GGA-PBEsol predicts that a tantalum interstitial defect (Ta$_{i}$) in zinc-blende SiC (charge +3) (remark: from a small supercell, whose images affect the defect strongly) has a distance between Ta and its nearest C neighbour of 1.88 angstrom, a Ta–Si interatomic distance (2 closest Si neighbours) of 2.25 angstrom, a Ta–C distance (2nd to 5th nearest C atoms) of 2.27 angstrom and a d(Ta–Si) for the 3rd–4th nearest Si atoms of 2.47 angstrom.